Simulation summary

| compound | symmetry | functional | heat of formation [eV atom⁻¹] |
|---|---|---|---|
| PdSc2O4 | P2_1/c | r2SCAN meta-GGA | -2.84 |